B for Si in plane 2 (site 4, with 2 Hf and 4 Si as neighbours) at a contact of amorphous Hf0.50Si0.50 on Si, sample 3
functional: r2SCAN (VASP, unrelaxed, k points: 4, spin orbit: False)
segregation energy from the bulk: -1.18 eV
shift of the electron barrier: 0.138 eV

a Σ7(123) grain boundary in Ir, second form, with P in hole 3
functional: DFT-r2SCAN
excess volume: 0.617 Å
specific resistance: 0.707 fΩ m²

H hopping along Si⁰-Si³⁺-O at a Si(001)/SiO2 interface, model B (entry 54: Si-Si 2.34 Å, Si-O-Si 153°)
functional: HSE06 (CP2K, on relaxed structures, arrangements: 3, test path: True)
migration barrier: 1.22 eV

oxygen on Ru(0001), after 30 L of O2 at 200 K
functional: kinetic Monte Carlo on BEEF-vdW (VASP)
oxygen coverage: 0.77 ML

Cu Σ17(530) GB with S substituted for Cu at the loose site
functional: r2SCAN (our DFT code, on a learned potential's structure)
specific resistance: 0.538 fΩ m²

S diffusion along the O–Si⁴⁺–S_O path in a-SiO2 (model E, around site 31, ∠Si–O–Si = 120° and 120°)
functional: HSE06 (VASP, on a learned potential's structure, cutoff ev: 600, fock grid: Normal, mesh: 2)
migration barrier: 1.31 eV

oxygen on a monolayer of Rh on Au(111) at +1% strain
functional: BEEF-vdW (VASP, free layers: 2, k points: 12, layers: 4)
O adsorption energy at 1/4 ML: -2.76 eV
O adsorption energy from 1/4 to 1/2 ML: -2.16 eV

Σ = 13 (510) molybdenum grain boundary with S inserted into interstice 1
functional: LDA (CP2K, on a learned potential's structure, grid ry: 600, mesh ang: 28, transmission mesh ang: 130)
specific resistance: 0.816 fΩ m²

As for Si in plane 3 (site 1, with 4 Si as neighbours) at a contact of amorphous Ti0.50(Si,Ge)0.50 on Si0.5Ge0.5, sample 23
functional: DFT-r2SCAN
volume added by the dopant: 1.76 Å³
energy left once the dopant is taken out: 0.00047 eV
volume change left once the dopant is taken out, in size: 0.038 Å³

adsorbed oxygen on a single-layer Ni skin on Co(0001) (slab strained by +1.5%)
functional: BEEF-vdW (VASP, free layers: 3, k points: 12, layers: 6)
O adsorption energy at 1/4 ML: -2.06 eV
change in work function at 1/4 ML: 0.97 eV

oxygen adlayer on a V(110) slab strained by +0.5%
functional: BEEF-vdW (VASP, free layers: 3, k points: 12, layers: 6)
O adsorption energy at 1/4 ML: -4.91 eV
upright O vibration at 1/4 ML: 493 cm⁻¹

interfacial Se diffusion step in Si(001)/SiO2 (model B, entry 21, path Si⁰→Si²⁺→O, r(Si-Si) = 2.35 Å, θ(Si-O-Si) = 142°, strain = -1.5%)
functional: DFT-HSE06
energy change in the hop: 2.75 eV
migration barrier: 3.61 eV

formation of H3Si–SiHBr–SnH3 from SiHBr and H3Si–SnH3 by insertion
functional: ωB97M-V (PySCF, def2-TZVPD)
insertion barrier: 4.65 kJ/mol

oxygen adlayer on a Zr(0001) slab strained by -3%
functional: the mean of r2SCAN and BEEF-vdW
O adsorption energy at 1/4 ML: -5.85 eV
change in work function at 1/4 ML: -0.13 eV
energy of swapping the top two layers under oxygen: 0.00 eV/atom

B-doped a-Ti0.50Si0.50/Si contact (sample 10, dopant on Si site 2 in plane 2, with 4 Si neighbors)
functional: r2SCAN (our DFT code, unrelaxed, k points: 4)
segregation energy from the bulk: -0.48 eV
shift of the electron barrier: 0.383 eV

C in a void of the film (site 1, with 3 Ti as neighbours) at a contact of amorphous Ti0.62Si0.38 on Si, sample 2
functional: HSE06 with spin–orbit coupling
segregation energy from the bulk: -1.25 eV
shift of the electron barrier: -0.01 eV

Cu Σ5(210) grain boundary co-doped with one C atom in void 2 and one P atom in place of Cu at the roomy site
functional: DFT-r2SCAN
excess volume: 1.75 Å
specific resistance: 0.747 fΩ m²

oxygen on two atomic layers of osmium supported on the (0001) face of ruthenium
functional: the mean of r2SCAN and BEEF-vdW
O adsorption energy at 1/4 ML: -2.42 eV
upright O vibration at 1/4 ML: 516 cm⁻¹
energy of swapping the top two layers under oxygen: 0.00 eV/atom

B dopant occupying Si site 2 in layer 3 of an amorphous Ti0.62(Si,Ge)0.38 contact to Si0.5Ge0.5 (2 Ge and 2 Si nearest neighbors, sample 1)
functional: r2SCAN (VASP, unrelaxed, k points: 4)
segregation energy from the bulk: -0.2 eV
shift of the electron barrier: 0.380 eV

N diffusing via the O-Si⁴⁺-O path in amorphous SiO2 at a strain of +4.5% (model A, site 59, Si-O-Si bond angles of 133° and 174°)
functional: HSE06 (VASP, on relaxed structures, mesh: 1, repeats: 2x2x1)
energy change in the hop: 1.16 eV

Cu Σ11(113) boundary containing one tight-site vacancy per 2-fold cell
functional: r2SCAN (CP2K, on a learned potential's structure, mesh ang: 28, transmission mesh ang: 130)
specific resistance: 0.215 fΩ m²

surface oxygen on a monolayer Ru film on Pt(111) after 3 × 10⁻⁶ Torr·s of O2 at 400 K
functional: kinetic Monte Carlo on the mean of r2SCAN and BEEF-vdW
oxygen coverage: 0.26 ML

Σ = 11 (332) boundary in tungsten with Si replacing the host atom at its most spacious site plus interstitials B at position 2 and C at position 3
functional: r2SCAN (CP2K, on a learned potential's structure, mesh ang: 28, transmission mesh ang: 130)
specific resistance: 2.004 fΩ m²

As-doped a-Co0.50Si0.50/Si contact (sample 1, dopant on Si site 2 in the film, coordination 4 Co + 2 Si)
functional: DFT-r2SCAN
volume added by the dopant: 3.44 Å³
energy left once the dopant is taken out: 0.034 eV
volume change left once the dopant is taken out, in size: 0.14 Å³